First-principles data

[HSE06] FeCo5Zn2 (I4/mmm), (100) surface, 7.9 Å film: calculated VBM–CBM gap = 0.00 eV
[PET-MAD-S 1.6 (machine-learned potential)] W₅Ta₃ (P4/mmm, tetragonal): mean atomic volume = 16.6 Å³ per atom
[rMS-RPBEl] Ca₆GeO₈ (Fm3̄m, cubic), neutral Ge-on-Ca antisite defect, vs. pure elements, 30 atoms/cell (remark: doubtful: it includes the strain energy of another functional's geometry): energy of formation = 4.36 eV
[PBEsol+DMFT] Fe2Co2Ni (I4mm): largest persistent d-electron local moment in the paramagnet = 2.027 μB, highest instantaneous on-site magnetic moment of the d electrons = 2.497 μB
[r²SCAN] Au2CuSn4 (C2/m), (110) surface, 7.7 Å film (remark: doubtful): density of states within about 0.2 eV of the Fermi energy = 0.407 states/eV per atom
[GGA-PBEsol] V₂Ta₂SrO₁₁ (Cm, monoclinic), substitutional Zr on the Ta site (site 2 of 2), substitution level 1/4 (remark: doubtful: the moment doesn't fit the electron count, so bands are partly filled on this k-mesh): total spin moment m_s of the cell = 0.744 μB, largest single-site spin moment (m_max) = 0.137 μB
[GGA-PBEsol] ordered Ga₀.₈Al₀.₂As₀.₆Sb₀.₄ (Cm, monoclinic): mean atomic volume = 25.2 Å³ per atom
[r2SCAN+rVV10] ordered SrPb₂O₂Br₀.₅Cl₁.₅ (P1, triclinic): mean atomic volume = 24.3 Å³ per atom
[r²SCAN] Sc₂SbSe (Pnma, orthorhombic), (1 0 0) slab, 6.8 Å thick film: work function Φ = 4.18 eV
[HSE06] WTa₅CN₅ (Pm, monoclinic), neutral Ta-site vacancy (site 5 of 5), supercell of 24 atoms: density of states within about 0.4 eV of the Fermi energy = 0.197 states/eV per atom
[r2SCAN+SOC] PtPd8Sn2 (Immm), (001) surface, 17.8 Å film: work function Φ = 4.80 eV
[r2SCAN+D3(BJ)-ATM] rhombohedral yttrium oxychloride, substitutional Te on the Cl site, substitution level 1/8 (remark: doubtful: differences from other cells or methods may come from unequal k-meshes, smearings or other settings): largest single-site spin moment (m_max) = 0.664 μB
[HISS] Al₂Cu₂Ag (P4/mbm, tetragonal), (1 0 1) slab, 10.3 Å thick film: work function Φ = 4.64 eV
[GGA-PBEsol] β-polonium, (0001) slab, 12.6 Å thick film (remark: doubtful): density of states within about 0.2 eV of the Fermi energy = 0.853 states/eV per atom
[GGA-PBEsol] InAg (P2₁/m, monoclinic): min. internuclear distance = 2.819 angstrom
[PET-OMat-S+D3(BJ) (machine-learned potential)] Al₂Ga₃InAs₆ (P1, triclinic), substitutional Sn on the As site (site 6 of 6), substitution level 1/12: energy of substitution = 1.92 eV
[HSE06] Ag₂BaGeSeTe₃ (P1, triclinic), substitutional Cl on the Te site (site 3 of 3), substitution level 1/12: calculated energy gap between occupied and unoccupied states = 0.000 eV
[HISS] Al₄NiRh₂Ir (R3̄m, rhombohedral), (101̄0) slab, 4.8 Å thick film (remark: doubtful: it includes the strain energy of another functional's geometry): surface formation energy = 2.32 J m⁻²
[SG4] ordered Mg₀.₅Zn₀.₅Ni₂ (F4̄3m, cubic), substitutional Ga on the Zn site, substitution level 1/4: energy of substitution = -0.36 eV
[GGA-PBEsol] ordered AgSnSi₀.₅Ge₀.₅Se₄ (C2, monoclinic): density ρ = 5.009 g cm⁻³, mean nearest-neighbour distance = 2.424 angstrom, length of lattice vector a = 8.630 angstrom, length of lattice vector b = 10.58 angstrom, c-axis lattice parameter = 8.611 angstrom, angle β between the conventional lattice vectors a and c = 90.06 deg
[LDA] WPtCu (P4/nmm) (remark: doubtful: it includes the strain energy of another functional's geometry): formation energy from the elements = -0.16 eV/atom
[OFR2] MoHf₁₀Ge₅ (C2/m, monoclinic), dopants on nearby sites: density of states within about 0.4 eV of the Fermi energy = 0.629 states/eV per atom
[SOGGA] Zn3Al (P4/mmm): density of states within about 0.4 eV of the Fermi energy = 0.308 states/eV per atom
[SG4] Zr3Nb2MoN6 (P-6m2), neutral Mo vacancy, 48-atom cell: density of states within about 0.4 eV of the Fermi energy = 0.414 states/eV per atom
[B3PW91] Al8P3As2Sb3 (Cm): calculated largest E_g near the Fermi energy = 1.604 eV, calculated energy gap between occupied and unoccupied states = 1.604 eV
[GGA-PBEsol] In₄AuIrCaSr (P1, triclinic): formation energy from the elements = -0.50 eV/atom
[LDA] CdAg₂GeS₄ (Pna2₁, orthorhombic) (remark: doubtful: it includes the strain energy of another functional's geometry): formation energy from the elements = -0.38 eV/atom
[GGA-PBEsol] CuCoCaGe₂ (I4̄m2, tetragonal): length of lattice vector a = 4.023 angstrom, c-axis lattice parameter = 10.09 angstrom
[r2SCAN+rVV10] SnPb₃S₄ (P2₁/m, monoclinic), substitutional Li on the Pb site (site 2 of 3), substitution level 1/12 (remark: doubtful): energy of substitution = -0.78 eV
[r²SCAN] GaCrSe₃ (P2₁/m, monoclinic), 2D sheet, 1L: conduction band minimum below the vacuum level = 4.73 eV
[LDA] alpha-tantalum hemicarbide (P3̄m1, trigonal), substitutional Rh on the Ta site, substitution level 1/18: density of states within about 0.4 eV of the Fermi energy = 0.350 states/eV per atom
[r2SCAN+rVV10] half-Heusler NiTiGe (F4̄3m, cubic), (1 1 0) slab, 5.9 Å thick film: calculated VBM–CBM gap = 0.00 eV